Simulation summary

Formula; Symmetry; Case; Method; Remark; Result
K2NaMnCl6; I4/m; neutral Cl vacancy (2-fold site), 30-atom cell, from the pure elements; r2SCAN+rVV10; doubtful: it includes the strain energy of another functional's geometry; formation energy E_f 1.64 eV
MnAu8Cu2; -; (110) film, about 8 Å thick (on the ordered crystal's own axes), with Ag for the outermost Au; DFT-PBEsol; -; net spin moment 0.39 μB per atom
Ca2NSbZn; P4/mmm; -; DFT-PBEsol; -; "cell length a 4.947 angstrom; lattice parameter c 4.000 angstrom; ρ_calc 4.772 g/cm^3; mean distance to the closest neighbouring atom 2.425 angstrom; mean Sb–neighbor distance (12 nearest neighbors) 3.287 angstrom"
titanium vanadium molybdenum carbide Ti2VMoC4; R3m; (11-20)-oriented surface, 6.0-Å-thick slab; DFT-r2SCAN; -; γ_surf 3.18 J m-2
Hf-Ir-Zn compound Hf4IrZn3; Pmmm; -; r2SCAN+SOC; -; density of states N(E) averaged over approximately EF ± 0.4 eV 0.498 states/eV per atom
ordered Mg2.5Zn0.5Ga; P6_3/mmc; Cu incorporated on the Zn sublattice, 1 out of 6; DFT-HSE06; -; density of states N(E) averaged over approximately EF ± 0.4 eV 0.239 states/eV per atom
Co-Au-In compound CoAuIn; P3m1; (11-20)-oriented surface, 8.9-Å-thick slab; v2-sregTM; -; WF 4.47 eV
niobium platinum silicide NbPtSi; Pnma; -; DFT-PBEsol; -; density of states N(E) averaged over approximately EF ± 0.4 eV 0.581 states/eV per atom
Y-Ni-Sn compound Y3NiSn5; P-62m; -; MACE-MPA-0 (machine-learned potential); -; lowest zone-center optical phonon frequency (negative if imaginary) 65.68 1/cm
Cu8LiZn5; C2/m; -; PET-MAD-S 1.6 (machine-learned potential); -; volume 12.2 A^3/atom
scandium thallium sulfide ScTl5S4; C2/m; -; TASK; -; calculated E_gap 1.37 eV
potassium sodium cadmium fluoride K2NaCdF6; I4/m; (100)-oriented surface, 6.0-Å-thick slab; r2SCAN+SOC; -; WF 7.95 eV
tantalum vanadium chromium carbide TaVCrC2; R3m; (11-20)-oriented surface, 4.5-Å-thick slab; DFT-PBEsol; -; "mean distance to the closest neighbouring atom 1.960 angstrom; distance between the top and bottom atomic planes of the slab 3.062 angstrom; shortest interatomic distance d_min 1.843 angstrom"
sodium gold carbide NaAuC2; P4/mmm; (110)-oriented surface, 7.9-Å-thick slab; DFT-r2SCAN; -; ionization energy 5.52 eV
Ta3AlB8; P6/mmm; Nb substituting for Ta (site 1 of 2), 1 in 12; DFT-PBEsol; -; energy of substitution -0.24 eV
Cu-Al compound Cu11Al; P-62m; -; SevenNet-0 (machine-learned potential); -; volume 12.0 A^3/atom
Nb9Se2Te16; P1; dopants on nearby sites; DFT-r2SCAN; -; "density of states N(E) averaged over approximately EF ± 0.4 eV 0.432 states/eV per atom; pair interaction energy E_int (negative values indicate attraction) -0.076 eV"
magnesium oxide MgO; -; -; WC; -; optical transition energy (median) 11.23 eV
Ru-Co-Ni-Al compound Ru3Co3Ni2Al4; P2/m; -; DFT-r2SCAN; -; "density of states N(E) averaged over approximately EF ± 0.4 eV 0.794 states/eV per atom; spin polarisation near the Fermi level -13.83 %; maximum spin magnetic moment on a single atom 1.321 μB"
ordered BeHg0.5Zn0.5TeSe; Cm; -; DFT-HSE06; -; calculated E_gap 1.13 eV
Cu2InS2Se; Cc; (010)-oriented surface, 5.8-Å-thick slab; DFT (LDA); doubtful; WF 5.77 eV
Al2As5Ga5Sb2; Cm; neutral Sb-site vacancy (next to 4 Ga), 42 atoms/cell; DFT-PBEsol; doubtful; "total spin magnetic moment of the cell 0.499 μB; maximum spin magnetic moment on a single atom 0.047 μB"
CaNi4Sn6; I-42m; (001) surface, 9.4 Å film; r2SCAN+rVV10; -; γ_surf 0.70 J m-2
RhPtNiAl3; P4mm; Fe substituting for Al (14-fold site), 16.7% Fe; DFT-PBEsol; -; "density of states N(E) averaged over approximately EF ± 0.4 eV 0.558 states/eV per atom; spin polarisation near the Fermi level -28.05 %; total spin magnetic moment of the cell 3.534 μB; maximum spin magnetic moment on a single atom 2.883 μB"
vanadium sulfide V3S5; P-1; Hf incorporated on the vanadium sublattice (site 2 of 4), 1 out of 12; DFT-PBEsol; -; "density of states N(E) averaged over approximately EF ± 0.4 eV 0.598 states/eV per atom; spin polarisation near the Fermi level 12.58 %; total spin magnetic moment of the cell 3.03 μB; maximum spin magnetic moment on a single atom 1.424 μB"
Mg-Sc-Au compound Mg4Sc5Au; P4/mmm; neutral Au-site vacancy, 40 atoms/cell; HSE03; -; density of states N(E) averaged over approximately EF ± 0.4 eV 0.783 states/eV per atom
SnAs; I4mm; neutral As-on-Sn antisite, 32-atom cell, Sn-rich; MACE-MPA-0 (machine-learned potential); -; formation energy E_f 0.55 eV
Au-Ag-Cu compound Au12Ag3Cu; P4/mmm; neutral Cu-on-Ag antisite (site 2 of 2), 32-atom simulation cell, with respect to the elemental phases; DFT-r2SCAN; -; formation energy E_f 0.22 eV
strontium magnesium antimonide Sr2Mg2Sb3; P-1; neutral Sb-site vacancy (3-fold site), 28 atoms/cell; DFT-HSE06; -; "calculated width of the largest electronic gap close to EF 0.454 eV; calculated electronic gap between occupied and empty levels 0.454 eV; total spin magnetic moment of the cell 1 μB; maximum spin magnetic moment on a single atom 0.169 μB"
ordered LuCuCoAs1.5P0.5; C2; -; SevenNet-l3i5 (machine-learned potential); doubtful: the cell and its end members may not have kept one structure; alloy formation enthalpy from the I-4m2 parent compounds LuCuCoP2 and LuCuCoAs2 -5.310 meV/atom
Cd5Hg3Se6Te2; P1; neutral Se vacancy (site 1 of 6), 32-atom cell; B1WC; -; "calculated width of the largest electronic gap close to EF 1.341 eV; calculated electronic gap between occupied and empty levels 1.341 eV"
rubidium sodium tantalum selenide RbNa2TaSe4; I-42m; (100)-oriented surface, 15.1-Å-thick slab; DFT (LDA); doubtful: it includes the strain energy of another functional's geometry; γ_surf 0.22 J m-2